crystal  space group  system  functional  remark  result  lab value
LaBO3  Pnma  under an applied pressure of 1.5 GPa  GGA-PBEsol  -  minimum optical phonon frequency ω_min at the Γ point (imaginary modes negative) 103.4 1/cm  -
Co2RuSi  Fm-3m  -  LAK  -  N(E) within ~0.2 eV of EF 0.416 states/eV per atom; average band velocity magnitude at EF 5.718 10⁵ m/s; near-EF spin polarization -18.63 %; largest on-site spin moment 1.898 μ_B  -
LiPS2  P-3m1  -  GGA-PBEsol  -  ΔEf -0.51 eV atom⁻¹  -
rutile SnO2  P42/mnm  (001) biaxial strain, ε = +1%  GGA-PBEsol  -  minimum optical phonon frequency ω_min at the Γ point (imaginary modes negative) 112.7 1/cm  -
BaHfO2F2  R3m  under an applied pressure of 1.5 GPa  GGA-PBE  -  lattice constant a 3.866 Å; cell parameter along the c axis 20.43 Å; crystallographic density Dx 7.265 g/cm³; mean NN distance 2.206 Å; minimum distance from F to its nearest neighbors 2.229 Å; d_max from F to its first coordination shell 2.906 Å  -
Zn2SnO4  Pbam  -  GGA-PBEsol  -  conduction-band effective mass 0.17 m0  Zn2SnO4 (Fd-3m): electron mass 0.23 m_e
RuNi3Ge2Si2  Pm  (001) biaxial strain, ε = -3%  GGA-PBEsol  -  lattice constant a 5.322 Å; lattice parameter b 3.010 Å; cell parameter along the c axis 6.226 Å; crystallographic density Dx 7.969 g/cm³; mean NN distance 2.313 Å; minimum distance from Ge to its nearest neighbors 2.329 Å  -
GaAl3P2As2  Pm  +0.8% [001] uniaxial strain  GGA-PBEsol  without LO-TO splitting  top zone-centre optical mode 415 1/cm  -